First-principles data

HSE predicts that a gallium vacancy near the interface of Si3N4 with the two polar faces of Al0.25Ga0.75N (interface 1, metal-polar (0001) surface of Al0.25Ga0.75N adjoining Si3N4: site 5.8 Å within Al0.25Ga0.75N, bonded to 4 N) (remark: one site in one model; this method missed its lab check) has a defect transition level above the valence band of Al0.25Ga0.75N for charge 0 → -1, without lattice relaxation after the transition of 2.04 eV, a lattice relaxation energy following the vertical 0 → -1 transition of 0.53 eV, a defect transition level above the valence band of Al0.25Ga0.75N for charge -1 → 0, without lattice relaxation after the transition of 0.96 eV, a lattice relaxation energy following the vertical -1 → 0 transition of 0.54 eV and an offset ΔQ of the potential energy minima in the configuration coordinate diagram, 0/-1 of 1.9 amu^½ Å.